Calculated properties

## hydroxylated monoclinic-phase HfO2(-111) slab with 2.3 on-top OH, 2.3 bridging OH and 2.3 H2O per nm², reaction O-H* + Sn(NMe2)4 → O-Sn(NMe2)3* + HNMe2 (first ligand exchange), A = 1.31 nm² per surface cell
r2SCAN+rVV10 results
H-N distance at the transition state (a bond that the reaction forms): 1.27 Å
Sn-O distance at the transition state (a bond that the reaction forms): 2.14 Å
O-H distance at the transition state (a bond that the reaction breaks): 1.23 Å
Sn-N distance at the transition state (a bond that the reaction breaks): 2.14 Å
lower bound on the transition state's imaginary frequency: 638 cm-1

## rupture of the Si–N linkage of SiF3–N(SiH3)2 (a molecular model of silicon nitride) on reaction with the F⁻ ion in water, no further explicit solvent waters, etchant at 1 M, associative pathway
ωB97M-V/C-PCM//B3LYP-D4 results
remark: this method missed its lab check; rough, as its top isn't a saddle; with so few waters the barrier may be far off; ωB97M-V's Si-N barriers are far below those from measured etch rates
Gibbs energy barrier at 25 °C (largest rise from the reactants or any minimum reached first): 164.8 kJ/mol
log10 of the Eyring rate per bond in s⁻¹ (25 °C, 1 mol/L of etchant): -16.1